Task: estimate the a mean-field microkinetic model on rev-vdW-DF2 (worse than guessing on published processes) result for thermal ALD of Ru on Ru(10-15) from (1-isopropyl-4-methylbenzene)(cyclohexa-1,3-diene)ruthenium and CH₃OH (doses: 10 Pa for 2 s then 100 Pa for 10 s, with 5 s purges, chd: 1,3-cyclohexadiene, cymene: p-cymene) (remark: this model missed its lab check; every site acts as a step edge in the model; the precursor already loosens a ligand as it lands; the model has no sink for the precursor's carbon, so any that stays limits growth; no growth of Ru, with solid C favoured; that may be false, as this functional puts deposition too far uphill; not yet steady).
Answer: net Ru growth per cycle at 100 °C 0.048 atoms/nm²

Q: What does a mean-field microkinetic model on RPBE//rev-vdW-DF2 (worse than guessing on published processes) give for RuSi thermal ALD (RuH₂(PF₃)₄/purge/SiH₄/purge/H₂/purge) on RuSi(110) (CsCl-type, Ru/Si-terminated) (doses: 10 Pa for 2 s then 100 Pa for 10 s then 100 Pa for 10 s, with 5 s purges) (remark: this model missed its lab check; growth from the precursor alone may be false; no growth of RuSi; that may be false, as this functional puts deposition too far uphill)?
A: The net Ru growth per cycle at 400 °C is 0.00 atoms/nm² and the net Si growth per cycle at 400 °C is 0.00 atoms/nm².